Q: What does phonons alone in PBEsol, at 300 K give for NbZrB₃ in Cmcm?
A: The electron mean free path at 300 K is 25.2 nm.

Task: estimate the r²SCAN+U result for V₄Cu₄SrBaO₁₆ in I4̄2d.
Answer: density 4.75 g/cc and energy relative to competing phases 7 meV per atom

Task: estimate the r²SCAN+rVV10, from the optical spectrum result for In3Te in R-3m.
Answer: Drude plasma frequency 6.16 eV

Task: estimate the a fit to the RPA's screening (on r²SCAN's bands) result for m-GaTe.
Answer: inverse screening radius 1.15 Å⁻¹

Task: estimate the DFT (r2SCAN) result for PdNiGe in P6̄2m (spin-orbit: if heavy).
Answer: ωln 12.9 meV and r2SCAN λ⟨ω²⟩ with spin-orbit correction where applied 67 meV²

Task: estimate the HSEsol result for Zn₃MgSe₄ in I4̄2m.
Answer: optical dielectric constant 5.63, minimum optical phonon frequency at q = 0 73 1/cm and maximum phonon frequency ω_max at Γ (with NAC) 318 1/cm

Q: What does G₀W₀@r²SCAN (with r²SCAN's spin-orbit coupling added) give for AgPt2Se3 in P-3m1?
A: The theoretical minimum direct band gap (G0W0+SOC) is 0.38 eV and the theoretical minimum direct gap minus fundamental gap from G0W0 with spin-orbit coupling is 0.18 eV.

Task: estimate the DFT (r2SCAN) result for Al₂GaN₃ in Cmc2₁.
Answer: modulus of rigidity (G) 126 GPa and E 314 GPa